Calculated properties

With ωB97M-V//ωB97X-D3(BJ), we obtain for the gas-phase dissociative ionization e⁻ + GaH2(NHMe) → GaH2⁺ + NHMe + 2 e⁻ (remark: not checked against measurements) a thermochemical threshold E<sub>th</sub>(0 K) of 10.61 eV.
With ωB97M-V//ωB97X-D3(BJ), we obtain for CClI<sub>2</sub>⁺ formation from gas-phase CFClI<sub>2</sub> (e⁻ + CFClI<sub>2</sub> → CClI<sub>2</sub>⁺ + F + 2e⁻) a thermochemical threshold E<sub>th</sub>(0 K) of 12.01 eV.
Calculations on the gas-phase ion-pair formation e⁻ + MoCp2Me → MoCpMe⁺ + Cp⁻ + e⁻ with B2GP-PLYP-D3(BJ)//ωB97X-D3(BJ) (remark: not checked against measurements) yield a thermochemical threshold E<sub>th</sub>(0 K) of 8.79 eV.
With CCSD(T)//ωB97X-D3(BJ), we obtain for the gas-phase dissociative ionization e⁻ + ReO2F2 → ReOF2 + O⁺ + 2 e⁻ (remark: not checked against measurements; some of this molecule's thresholds have a large triples correction) a thermochemical threshold E<sub>th</sub>(0 K) of 19.15 eV.
With PBE0-D3(BJ)//ωB97X-D3(BJ), we obtain for the gas-phase dissociative ionization e⁻ + GeHMeCl → GeMeCl + H⁺ + 2 e⁻ (remark: not checked against measurements) a thermochemical threshold E<sub>th</sub>(0 K) of 15.48 eV.
With CCSD(T)//ωB97X-D3(BJ), we obtain for the dipolar dissociation (DD) channel e⁻ + FeH<sub>2</sub>(CO) → H⁻ + [FeH(CO)]⁺ + e⁻ (gas phase) (remark: not checked against measurements; a ground state's spin is unsure) a thermochemical threshold E<sub>th</sub>(0 K) of 8.92 eV.
Calculations on dissociative electron ionisation of an isolated Ru(C<sub>2</sub>H<sub>4</sub>)(CO)<sub>2</sub> molecule into Ru(C<sub>2</sub>H<sub>4</sub>)(CO)⁺, neutral CO and 2 outgoing electrons with B2GP-PLYP-D3(BJ)//ωB97X-D3(BJ) (remark: not checked against measurements) yield a thermochemical threshold E<sub>th</sub>(0 K) of 9.25 eV.
Calculations on the gas-phase dissociative ionization e⁻ + CF3CHFCHF2 → CHF2CHF + CF3⁺ + 2 e⁻ (parent molecule: 1,1,1,2,3,3-hexafluoropropane) with ωB97M-V//ωB97X-D3(BJ) yield a thermochemical threshold E<sub>th</sub>(0 K) of 12.98 eV.
With B2GP-PLYP-D3(BJ)//ωB97X-D3(BJ), we obtain for the formation of the NH<sub>3</sub>⁺/TiCl<sub>3</sub>⁻ ion pair in electron collisions with free TiCl<sub>3</sub>(NH<sub>3</sub>) molecules (remark: not checked against measurements) a thermochemical threshold E<sub>th</sub>(0 K) of 9.33 eV.
Calculations on the gas-phase dissociative electron attachment e⁻ + ZnMe(NEt2) → ZnMe⁻ + NEt2 with B2GP-PLYP-D3(BJ)//ωB97X-D3(BJ) (remark: not checked against measurements) yield a thermochemical threshold E<sub>th</sub>(0 K) of 2.33 eV.
With B2GP-PLYP-D3(BJ)//ωB97X-D3(BJ), we obtain for the gas-phase dissociative electron attachment e⁻ + InH(NEt2) → InH + NEt2⁻ (remark: not checked against measurements) a thermochemical threshold E<sub>th</sub>(0 K) of 0.45 eV.
Calculations on the gas-phase dissociative electron attachment e⁻ + SiCpCl3 → SiCl3⁻ + Cp with B2GP-PLYP-D3(BJ)//ωB97X-D3(BJ) (remark: not checked against measurements) yield a thermochemical threshold E<sub>th</sub>(0 K) of 0.39 eV.